Simulation summary

Crystal & Symmetry & Method & Result & measured \\
\hline
BaAu2Al3 & C2/m & r²SCAN & average Bader volume of Ba 27.0 Å3; average Bader volume of Au 35.5 Å3; average Bader volume of Al 12.2 Å3 & - \\
V2ReRu & P4/mmm & r²SCAN & ρλ figure of merit along the worst transport axis 9.34 ×10⁻¹⁶ Ω m²; degree of transport spin polarisation 32 % & - \\
Ca2IrO4 & Pbca & r²SCAN & K0 145 GPa & - \\
Sc5CAs2 & Pbam & r²SCAN & wavelength at the reflectance minimum 560 nm; R_min at the reflectivity dip 28 % & - \\
Ir & P63/mmc & r²SCAN & shear modulus 209 GPa; Young modulus 529 GPa; Poisson's ratio 0.27; mass per unit volume 22.4 g/cm^3; bulk modulus B 378 GPa; universal anisotropy factor AU 0.10 & Ir (Fm-3m): shear modulus = 209 GPa (polycrystal, 298 K), Poisson's ratio = 0.2495 (298 K, quasi-isotropic); Ir (fcc, Fm-3m): Young's modulus = 520 GPa, density = 22.42 g/cm³ (293 K), bulk modulus = 355 GPa (300 K) \\
Ba2BiInO6 & Fm-3m & HSE06 + SOC & n-type DOS effective mass 0.15 m0; CB effective density of states at 300 K 1.4e+18 cm⁻³; effective mass of a hole (m*h) 0.92 m0; m*_DOS,h 5.2 m0; effective density of states at the valence band edge at 300 K 3e+20 cm⁻³ & - \\
Sr2CaAu4Ga3 & P-4m2 & r²SCAN & CIE L* 82; CIELAB a* 1; b* (CIELAB color) 3; C* 3 & - \\
NbP2O7 & Pca2_1 & r²SCAN & energy above the convex hull 31 meV/atom; cohesive energy of the solid 5.78 eV per atom; mass per unit volume 3.05 g/cm^3 & - \\